Simulation summary

Compound, Space group, Functional, C_abs/V of a small sphere in water (400–700 nm) [μm²/μm³], C_abs/V of a small sphere in water (700–1350 nm) [μm²/μm³]
Cu2C2N3H2Cl2, Imma, r²SCAN, 0.88, 4.6